Computed values

Formula; Symmetry; System; Method; Remark; Result
LaGa3Al; I4mm; (100) surface, 4.5 Å film; HSEsol; doubtful; DOS within ~0.2 eV of E_F 0.614 states/eV per atom
Ga₂Ni₉Mo; P4/mmm, No. 123; neutral gallium-site vacancy (V_Ga), 48-atom supercell, elemental reference states; rev-vdW-DF2; doubtful: it includes the strain energy of another functional's geometry; energy of formation 2.79 eV